First-principles data

crystal & space group & method & result \\
\hline
Ge in Si(001) (strain +1.5%, Δμ_Br = −0.9 eV) & - & VASP (PBE) & chemical potential for surface clearing -0.963 eV; phase-boundary distance 0.020 eV; segregation energy E_seg -0.317 eV \\
Li2PdCl6 & P-31m & vdW-DF-cx & density ρ 3.12 g cm⁻³; energy relative to competing phases 112 meV/atom \\